DFT results

WC predicts that Ag1 Ni1 Sc1 Sn1 (space group F4̄3m, #216) has a ΔE_f of -0.42 eV per atom.

r2SCAN meta-GGA gives Cu1 Sb1 Te1 (space group Pnma, #62) a ΔE_f of -0.08 eV per atom.

r2SCAN meta-GGA gives Ca1 Hf1 N2 (space group R3̄m, #166) a ΔE_f of -1.05 eV per atom.

LAK predicts that At2 K1 Na1 Se6 (space group R3, #146) (remark: doubtful: it includes the strain energy of another functional's geometry) has a ΔE_f of -0.32 eV per atom.

HSE06 hybrid DFT gives LiCu3TiS4 (space group P-43m) a ΔE_f of -0.99 eV per atom.

HSE06 hybrid DFT gives Mg2Zn2Se3Te (space group Cm) a ΔE_f of -1.01 eV per atom.

HSE06 hybrid DFT predicts that LaSc3InN5 (space group Imm2) has a ΔE_f of -1.35 eV per atom.

DFT (PBEsol) gives Co4 Si4 Ti3 Zr1 (space group I4mm, #107) a ΔE_f of -0.83 eV per atom.

r²SCAN+rVV10 gives Ge3SbGaTe6 (space group R3m) a ΔE_f of -0.09 eV per atom.

DFT-LDA predicts that Cu2 Nb1 S4 Tl1 (space group Ama2, #40) (remark: doubtful: it includes the strain energy of another functional's geometry) has a ΔE_f of -0.63 eV per atom.

r2SCAN meta-GGA gives Ag2 Bi1 Cl6 Na1 (space group R3, #146) a ΔE_f of -1.14 eV per atom.

r2SCAN meta-GGA gives Al1 B7 P8 (space group P3m1, #156) a ΔE_f of -0.36 eV per atom.

DFT (PBEsol) gives WNb2VC4 (space group Pmm2) a ΔE_f of -0.17 eV per atom.

DFT (PBEsol) gives cubic perovskite SrSiO₃ a ΔE_f of -2.89 eV per atom. As measured, SrSiO3 (C2/c) has a formation enthalpy of -371.2 kcal/mol (single crystal, 298 K).

TM predicts that BaCu2O2 (space group I41/amd) (remark: doubtful: it includes the strain energy of another functional's geometry) has a ΔE_f of -1.34 eV per atom.

r²SCAN+SOC predicts that Mo2 Nb1 P4 Ta1 (space group Pmm2, #25) has a ΔE_f of -0.86 eV per atom.

HSE06 hybrid DFT gives Al2 Ca3 O6 (space group I4/mmm, #139) a ΔE_f of -3.06 eV per atom. As measured, Al2 Ca3 O6 (Pa-3) has a formation enthalpy of -3559 kJ/mol, or -3.353 eV/atom (298 K).

SevenNet-l3i5 (machine-learned potential) gives Ge6 Ta2 W1 (space group C222, #21) a ΔE_f of -0.11 eV per atom.

SevenNet-0 (machine-learned potential) gives Ag2 Au1 Ca3 Pt3 Sr3 (space group C2, #5) a ΔE_f of -0.66 eV per atom.

HSE06 hybrid DFT gives LiCuIn2Te4 (space group I-42m) a ΔE_f of -0.59 eV per atom.

PET-OMAD-S (machine-learned potential) predicts that As3 S1 Sc3 Y1 (space group Amm2, #38) has a ΔE_f of -1.63 eV per atom.

r²SCAN+D3(BJ) gives SrS2O6 (space group R3) a ΔE_f of -1.90 eV per atom.

DFT (PBEsol) predicts that Cd1 Cu2 Ti6 (space group Fmmm, #69) has a ΔE_f of -0.07 eV per atom.

DFT-LDA gives Ni2 Pd1 Sn1 (space group P4/mmm, #123) a ΔE_f of -0.31 eV per atom.

HSE06 hybrid DFT gives FrInS2 (space group C2/c) (remark: doubtful: it relaxed to a cell whose proportions differ from the given one's by over 8%) a ΔE_f of -1.01 eV per atom.

optB88-vdW gives LaPtBiO6 (space group P312) (remark: doubtful: it includes the strain energy of another functional's geometry) a ΔE_f of -1.78 eV per atom.

DFT-LDA gives H2 Li1 N1 (space group P4̄2₁m, #113) a ΔE_f of -0.68 eV per atom. Experimentally, H2 Li1 N1 (tetragonal, I-4) has a formation enthalpy of -180 kJ/mol.

WC predicts that Ba1 Ga2 (space group I4₁/amd, #141) has a ΔE_f of -0.50 eV per atom.

PET-OMAD-S (machine-learned potential) gives Ti5Sn (space group Cmmm) (remark: doubtful: it relaxed to a cell whose proportions differ from the given one's by over 8%) a ΔE_f of -0.22 eV per atom.

HSE06 hybrid DFT gives Cd1 S4 Te1 Zn4 (space group R3m, #160) a ΔE_f of -0.81 eV per atom.

LAK predicts that Mo1 Ni3 Zn2 (space group P4/mmm, #123) (remark: doubtful: it includes the strain energy of another functional's geometry) has a ΔE_f of -0.07 eV per atom.

r2SCAN meta-GGA gives K3H2Cl (space group P-3m1) a ΔE_f of -0.93 eV per atom.